Simulation summary

1. alpha-Al2O3 in R-3c, Y on Al's site next to interstitial H, in its lowest form at each charge: r2SCAN (remark: not checked against measurements) Ω$_{rel}$ for q = -1 with E$_{F}$ at the valence-band maximum 18.4 Å³, relaxation volume in charge state -1 with the Fermi level at the conduction band minimum 10.5 Å³, sensitivity of the defect formation energy to biaxial tensile strain in the (001) plane, charge state -1, electron chemical potential at the VBM -656 meV/%, ∂E$_{form}$/∂ε for [100] uniaxial loading with free lateral relaxation, tensile strain positive, charge -1, Fermi energy at the VBM -232 meV/%
2. 4H-SiC in P63mc, Al on Si's site next to vanadium (V, which isn't a vacancy) on Si's site, in its lowest form at each charge: HSE06 (remark: not checked against measurements) Ω$_{rel}$ for q = -1 with E$_{F}$ at the valence-band maximum 7.5 Å³, relaxation volume in charge state -1 with the Fermi level at the conduction band minimum 7.1 Å³, sensitivity of the defect formation energy to biaxial tensile strain in the (001) plane, charge state -1, electron chemical potential at the VBM -200 meV/%, strain sensitivity of the defect formation energy under [100] uniaxial tensile stress, signed minimum over orientations (q = -1, Fermi level at VBM) -84 meV/%, maximum strain derivative of the defect formation energy over orientations, uniaxial tension along [100], charge state -1, Fermi level at the VBM -69 meV/%